α-quartz SiO2(0001) with 9.7 OH per nm², all in geminal Si(OH)2 pairs, etch step (*O)2Si(OH)2 + COF2(g) → (*O)2SiF(OH) + COF(OH)(g) (COF2 replacing OH), 1.44 nm^2 surface supercell / r²SCAN+rVV10 / qTS(Si) of the reacting atom (Bader) 3.35 e / qTS(O) of the reacting atom (Bader) -1.31 e / qTS(C) of the reacting atom (Bader) 2.33 e / qTS(F) of the reacting atom (Bader) -0.68 e